Computed values

amorphous InGaZnO4 generated with a cooling rate of 3 K/ps, Ga atom (bonded to 4 O at 1.82 to 1.87 Å), non-defective cell, melt-quench realization 7
functional: HSE06 on r²SCAN geometries
remark: such values missed their lab check; a learned potential made the glass
quadrupole coupling C_Q of ⁷¹Ga: 13.8 MHz